crystal  space group  system  method  magnetic moment [μB per atom]
Fe$_2$Co$_4$PbSi  R-3m  -0.5% biaxial strain in the (0001) plane  DFT-PBE  1.17